Computed values

| crystal | case | theory | remark | kinetic energy E_k of Ar after scattering from the surface [eV] | kinetic energy of reflected argon normalised to its impact energy (E/E_0) [%] | kinetic energy of the HF ejected from the front (the lower of its 2 distinct values) [eV] | kinetic energy of the HF ejected from the front (the higher of its 2 distinct values) [eV] | rotational and vibrational kinetic energy of the HF ejected from the front (as it comes clear, the lower of its 2 distinct values) [eV] | rotational and vibrational kinetic energy of the HF ejected from the front (as it comes clear, the higher of its 2 distinct values) [eV] |
|---|---|---|---|---|---|---|---|---|---|
| fluorinated monoclinic HfO2(-111), with 18.3 F per nm², after adding 6.1 HF per nm² | one impact of a neutral 50 eV Ar atom, incident along the normal, aimed at a point 0.1 Å from the highest Hf atom, on a line that passes 1.11 Å from F 1.6 Å above the top and 1.72 Å from F 1.2 Å above the top, slab at 0 K | r²SCAN molecular dynamics | not checked against measurements; the total energy wasn't well conserved; one trajectory, not a mean | 11.17 | 22.3 | 0.58 | 2.77 | 0.51 | 0.75 |